Simulation summary

AM05 predicts that cadmium zinc telluride (Cd6ZnTe7) (space group R3m) has an electron effective mass m* of 0.06 mₑ.
Stillinger-Weber (force field) gives Cd3Hg2Zn2Te7 (space group R3m) a bulk modulus B of 46 GPa.
DFT-PBEsol gives strontium copper antimonide (SrCuSb) (space group P-6m2) a formation energy per atom of -0.68 eV/atom.
DFT-HSE06 predicts that CaLaIrZn intermetallic (space group Amm2) (remark: without LO-TO splitting) has a highest phonon wavenumber at q = 0 (without LO–TO splitting) of 196 cm^-1.
DFT-r2SCAN gives V2Co3 intermetallic (space group Immm) (under an applied pressure of 12 GPa) an a of 2.541 Å, a b lattice parameter of 3.289 Å, a cell length c of 12.77 Å, a crystal density of 8.673 g/cm^3, a nearest-neighbor distance averaged over all atoms of 2.410 Å and a ⟨dNN⟩ (Co site, 12-fold coordination) of 2.472 Å.
DFT-r2SCAN predicts that Mg2Co3Ga intermetallic (space group R-3m) (-1% (0001) biaxial strain) (remark: without LO-TO splitting) has a highest phonon wavenumber at q = 0 (without LO–TO splitting) of 346 cm^-1.
DFT-r2SCAN gives ordered Mg0.5Cd0.5O (space group R-3m) (+2.4% (0001) biaxial strain) an energy difference ΔE with respect to the unstrained lattice of 10.75 meV/atom and a direction-averaged in-plane stress σip (positive for tension) of 6.417 GPa.
DFT (LDA) predicts that ordered BeSe0.5S0.5 (space group Cmmm) (remark: doubtful: it includes the strain energy of another functional's geometry) has an enthalpy of mixing ΔH_mix from the P42/mnm end members BeS and BeSe of 6.411 meV/atom.
DFT-r2SCAN gives V5Mo3 intermetallic (space group P4/mmm) a crystal density of 8.028 g/cm^3, a nearest-neighbor distance averaged over all atoms of 2.624 Å, an a of 3.043 Å, a cell length c of 12.12 Å and an average distance from the V site to its first coordination shell of 2.784 Å.
DFT-PBEsol gives AgCl (space group P42/mnm) (remark: doubtful) an average high-frequency dielectric constant of 3.996 and a directionally averaged long-wavelength refractive index of 1.999. As measured, AgCl (NaCl type, Fm-3m) has an electronic permittivity of 4.01. As measured, AgCl (face centered cubic, Fm-3m) has a refractive index of 1.98 (at 10000 nm).
DFT (LDA) gives TiCr2Mn (space group F-43m) (remark: without LO-TO splitting) a highest phonon wavenumber at q = 0 (without LO–TO splitting) of 330 cm^-1.
r²SCAN+rVV10 gives CaScLiS3 (space group C2/m) a formation energy per atom of -2.20 eV/atom.
DFT-PBEsol gives Zr3GeO8 (space group I-42m) (+2% biaxial strain in the (110) plane) (remark: without LO-TO splitting) a highest phonon wavenumber at q = 0 (without LO–TO splitting) of 732 cm^-1.
DFT-HSE06 gives Y2AsBi (space group P4/nmm) a formation energy per atom of -1.00 eV/atom.
DFT-r2SCAN gives Li2CaOTe (space group P4/mmm) a formation energy per atom of -1.92 eV/atom.
r²SCAN+D3(BJ) predicts that ordered GaTe0.5S0.5 (space group P63mc) (under an applied pressure of 3 GPa) has a calculated smallest valence-to-conduction band gap at the same k-point of 0.957 eV.